Simulation summary

stannite Cu₂HgSiTe₄, carbon dopant on a silicon site, on 1 of 4 sublattice sites; PET-MAD-S 1.6+D3(BJ) (machine-learned potential); substitution energy E_sub: 3.38 eV